Computed values

Q: What does r2SCAN give for ScCu<sub>2</sub> (I4/mmm)?
A: The e-ph resistivity at 300 K (I ∥ ab) is 11.97 μΩ-cm, the ρ<sub>ph</sub>(300 K) along c is 14.57 μΩ-cm, the electron-phonon coupling parameter is 0.226 and the conduction-electron mean free path at 300 K is 11.74 nm.

Q: What does r2SCAN give for fcc Ca (Fm-3m) (-4.5% biaxial strain in the (001) plane)?
A: The e-ph resistivity at 300 K (I ∥ ab) is 7.781 μΩ-cm, the ρ<sub>ph</sub>(300 K) along c is 7.376 μΩ-cm, the electron-phonon coupling parameter is 0.145 and the conduction-electron mean free path at 300 K is 19.38 nm.
In the lab, unstrained Ca (Fm-3m) shows a resistivity of 3.36 μΩ cm (electrical conductivity) and a resistivity of 3.45 μΩ cm (298 K).